Simulation summary

HSE06 gives Co on Ge's site in rutile GeO2 (P42/mnm) (charge 0, spin 1/2, about D2h symmetry, nucleus: Ge with 6 O at 1.87 to 1.92 Å, 3.42 Å from the atom with the most spin, mean of 4 alike) (remark: the isotropic part lacks core polarization) a principal ⁷³Ge hyperfine value (smallest in size) of -0.86 MHz, a principal ⁷³Ge hyperfine value (middle in size) of -0.86 MHz and a principal ⁷³Ge hyperfine value (largest in size) of -1.02 MHz.
HSE06 predicts that Mn on Si's site in zinc-blende SiGe (F-43m) (an ordered alloy, charge -2, spin 5/2, about Td symmetry, nucleus: Ge with 3 Si at 2.37 Å and 1 Mn at 2.46 Å, 2.46 Å from the atom with the most spin, mean of 4 alike) (remark: the isotropic part lacks core polarization) has a principal ⁷³Ge hyperfine value (smallest in size) of 5.38 MHz, a principal ⁷³Ge hyperfine value (middle in size) of 5.38 MHz and a principal ⁷³Ge hyperfine value (largest in size) of 5.77 MHz.
HSE06 gives the F-vacancy pair (F_{i}–v_{Ge}) in Ge (at the measured lattice, charge -1, spin 1, about Cs symmetry, nucleus: Ge with 4 Ge at 2.45 to 2.47 Å, 4.17 Å from the atom with the most spin, mean of 2 alike) (remark: the ground state is unsure; probably depends on the cell's size; the isotropic part lacks core polarization) a principal ⁷³Ge hyperfine value (smallest in size) of -7.21 MHz, a principal ⁷³Ge hyperfine value (middle in size) of -7.41 MHz and a principal ⁷³Ge hyperfine value (largest in size) of -10.1 MHz.